DFT results

trigonal Fe$_{2}$Co$_{3}$Ga (space group P$\bar{3}$m1, #164) by r²SCAN => V/N 11.4 Å³ per atom
monoclinic BaPrAlTiO$_{6}$ (space group P2$_{1}$/m, #11) by r²SCAN => V/N 11.7 Å³ per atom